Simulation summary

NaOH (sodium hydroxide) in R3m, no. 160 | r2SCAN | formation energy from the elements: -1.38 eV per atom; vs experiment: NaOH (Cmcm): formation enthalpy -427 kJ/mol (298 K)
RhCa2H7 in Fm-3m, no. 225 | r2SCAN | formation energy from the elements: -0.48 eV per atom
Pd4Ba2Sb2S in P-3m1, no. 164 | r2SCAN | formation energy from the elements: -1.06 eV per atom
Au3Ag2Ca in P6/mmm, no. 191 | r2SCAN | formation energy from the elements: -0.34 eV per atom
SnNb2O6 (tin niobate) in P-31m, no. 162 | r2SCAN+rVV10 | formation energy from the elements: -2.53 eV per atom
TlBa3H in Pm-3m, no. 221 | r2SCAN | formation energy from the elements: -0.36 eV per atom
Ag2Te3 in P21212 | r2SCAN+rVV10 | formation energy from the elements: -0.03 eV per atom
NbTiB2 in Amm2, no. 38 | r2SCAN | formation energy from the elements: -0.88 eV per atom